O vacancy with added N near the amorphous Al$_{2}$O$_{3}$/amorphous InGa$_{3}$Zn$_{2}$O$_{8}$ interface, d$_{int}$ = 1.1 Å (in a-InGa$_{3}$Zn$_{2}$O$_{8}$, from interface #1)
functional: HSE06
remark: one site in one model; a lower structure may be missing; includes a wider rearrangement of the stack; not checked against measurements
binding energy (positive if bound) relative to a free N atom (charge +2 before and after): 2.37 eV

one bismuth atom on an unsupported, defect-free monolayer of 1T-SnS$_{2}$
functional: RPBE on r2SCAN+rVV10 geometries
remark: not checked against measurements
barrier to pass through the sheet from where it lands: 2.68 eV
barrier to pass through the sheet from its deepest site: 3.25 eV

gas-phase ion-pair formation e⁻ + TaCl2(OEt) → TaCl2⁻ + OEt⁺ (rearranged) + e⁻
functional: PBE0-D3(BJ)//ωB97X-D3(BJ)
remark: not checked against measurements; a ground state's spin is unsure
thermochemical threshold energy at 0 K: 9.90 eV

amorphous Ti$_{42}$Si$_{8}$N$_{50}$, non-spin-polarized, neighbour cutoff = sum of covalent radii + 0.45 Å
functional: r2SCAN
remark: a learned potential made the glass
mean N-Si distance: 1.76 Å
mean Si-Si distance: 2.42 Å
mean N-Ti distance: 2.11 Å
mean Si-Ti distance: 2.84 Å
mean Ti-Ti distance: 3.08 Å

amorphous InGaZnO4 of low density (4.75 g/cm³), O atom (bonded to 3 In and 1 Zn; 3.89 Å from the defect) at an O vacancy holding one H (charge -1; as H on metal; the missing O was bonded to 1 In, 1 Ga and 2 Zn; nearest metals Zn at 1.7 Å, Ga at 2.0 Å, Zn at 2.3 Å, In at 2.5 Å and Zn at 3.2 Å)
functional: HSE06 on r2SCAN geometries
remark: such values missed their lab check; a learned potential made the glass; it may ionize in a larger cell; metals trap two of the electrons, and in HSE06 such forms are almost never as stable as charge +1
quadrupole coupling C_Q of ¹⁷O: 4.18 MHz

neutral Rb atom interacting with a neutral In atom in vacuum, lowest-lying state found, taken as positive with the positive pole at In
functional: scalar-relativistic r2SCAN
dipole moment (0.3 Å apart): -0.86 D
dipole moment (0.35 Å apart): -4.13 D
dipole moment (0.4 Å apart): 1.34 D
dipole moment (0.45 Å apart): -1.75 D
dipole moment (0.5 Å apart): -1.82 D
dipole moment (0.6 Å apart): -3.33 D

cyclo[C(CH$_{3}$)CH$_{2}$CH$_{2}$CH$_{2}$CH$_{2}$]* on Pt(111)
functional: optB88-vdW//rev-vdW-DF2
remark: the same calculation in rev-vdW-DF2 missed its lab check
formation energy (against CH4(g) and H2(g)): 3.59 eV

the gas-phase dissociation Nb(SiH3)F4⁺ (rearranged) → Nb(SiH3)F3⁺ + F
functional: ωB97M-V//ωB97X-D3(BJ)
remark: not checked against measurements; a ground state's spin is unsure
dissociation energy at 0 K: 5.30 eV

Si-N cleavage reaction in silicon nitride wet etching by aqueous NH$_{2}$O⁻ (model cluster Si(OH)$_{3}$-NH$_{2}$), 3 additional explicit waters, etchant concentration 1 mol/L, associative mechanism, alternative to the lowest-energy path located
functional: ωB97M-V/C-PCM//B3LYP-D4
remark: this method missed its lab check; ωB97M-V's Si-N barriers are far below those from measured etch rates
Gibbs energy barrier at 25 °C (largest rise from the reactants or any minimum reached first): 69.2 kJ/mol

amorphous In-Ga-Zn oxide (In:Ga:Zn = 1:3:2), Zn atom (neighbours O at 2.02, 2.07, 2.12, 2.12 and 2.15 Å; nearest metal Zn at 3.02 Å; 4.41 Å from the defect) at interstitial H (charge 0; as H on metal; nearest metals Zn at 1.6 Å, Ga at 2.5 Å, Zn at 2.8 Å, Ga at 3.0 Å and In at 3.2 Å)
functional: LAK on r2SCAN geometries
remark: a learned potential made the glass; the structure isn't a minimum in HSE06; this form is never the stable one in HSE06
net s spin on the atom (in its PAW sphere): -0.001 electrons
net p spin on the atom (in its PAW sphere): 0.000 electrons
net d spin on the atom (in its PAW sphere): 0.003 electrons

F on O's site in a stack of amorphous Al$_{2}$O$_{3}$ between W(110) electrodes, 1.9 Å from the outermost electrode layer at interface 1, site with 1 Al + 3 W nearest neighbours, areal density 8.8×10¹³ cm⁻²
functional: PBEsol
remark: one site in one model; only its sign was checked against measurements
shift of the electron barrier (positive if the effective work function rises): -0.12 eV

Mn at the Σ11 (113)[1-10] symmetric tilt grain boundary in fcc Rh, 1.19 solute atoms per nm²
functional: PBEsol
remark: the same calculation in r2SCAN missed its lab check
segregation energy from its most stable site in bulk Rh (negative if bound) (most stable site): -0.05 eV